Calculated properties

Within GGA-PBEsol, Zn3CdC4N8 in R-3m is found to have a directionally averaged hole effective mass (harmonic mean) of 0.734 m_0, a Hill shear modulus of 30.71 GPa, a VRH Young's modulus of 84.60 GPa, a c11 of 146.2 GPa, a c12 of 67.56 GPa and a c13 of 84.06 GPa.
Mo2SSeTe2 in R3m was studied in TASK, where its directionally averaged hole effective mass (harmonic mean) equals 0.979 m_0.
Within MS1, KCs2F3 in I4/mmm (remark: doubtful) is found to have a directionally averaged hole effective mass (harmonic mean) of 5.998 m_0.
CdZn4S5 in R3m was studied in GGA-PBEsol, where its directionally averaged hole effective mass (harmonic mean) equals 0.511 m_0, its Hill shear modulus equals 29.38 GPa, its VRH Young's modulus equals 77.79 GPa, its c11 equals 113.6 GPa and its c12 equals 55.83 GPa.
Within TM, Na2MgZnB2N4 in C222 is found to have a directionally averaged hole effective mass (harmonic mean) of 1.264 m_0.
CaInAlCl2F4 in C2 was studied in HSE, where its directionally averaged hole effective mass (harmonic mean) equals 1.216 m_0 and its enthalpy of mixing ΔH_mix from the P312 end members CaInAlF6 and CaInAlCl6 equals -23.17 meV per atom.
Within optB88-vdW, Zn2Sn2SbP3 in C2 (remark: doubtful: the gap is so narrow that the bands may be inverted) is found to have a directionally averaged hole effective mass (harmonic mean) of 0.064 m_0.
ScGeSbS4 in R3m was studied in rVV10, where its directionally averaged hole effective mass (harmonic mean) equals 0.453 m_0, its Hill shear modulus equals 23.27 GPa, its VRH Young's modulus equals 58.33 GPa, its c11 equals 93.30 GPa and its c12 equals 32.65 GPa.